First-principles data

[r2SCAN+rVV10] BiNb3Te3 (P63/m): formation energy = -0.39 eV atom⁻¹
[rev-vdW-DF2] CsAuZn2 (R3m): formation energy = -0.20 eV atom⁻¹
[DFT (r2SCAN)] Fe13Pb3 (Pm-3m): formation energy = 0.28 eV atom⁻¹
[DFT (r2SCAN)] BiCu3Se4 (#121): formation energy = -0.23 eV atom⁻¹